Formula & Space group & Case & Theory & Remark & Result \\
\hline
Ti2SiGe & Pmmm & -3% uniaxial strain along [001] & revTPSS & - & density of states within about 0.2 eV of the Fermi energy 0.557 states/eV per atom \\
orthorhombic VW2NbS8 & Pmm2, #25 & - & r2SCAN+rVV10 & doubtful: it includes the strain energy of another functional's geometry & E_form -1.05 eV per atom \\